* gaseous MoEtCl, name: chloro(ethyl)molybdenum: ωB97M-V//ωB97X-D3(BJ) Mo 4d share of the extra electron's orbital in the rearranged anion 47 %, Mo 5s share of the extra electron's orbital in the rearranged anion 42 %, C 2p share of the extra electron's orbital in the rearranged anion 7 %, root-mean-square radius of the extra electron's orbital in the rearranged anion 1.8 Å
* gaseous Mo(CO)(PH3), name: carbonyl(phosphine)molybdenum: ωB97M-V//ωB97X-D3(BJ) Mo 4d share of the extra electron's orbital in the rearranged anion 72 %, O 2p share of the extra electron's orbital in the rearranged anion 15 %, C 2p share of the extra electron's orbital in the rearranged anion 11 %, root-mean-square radius of the extra electron's orbital in the rearranged anion 1.6 Å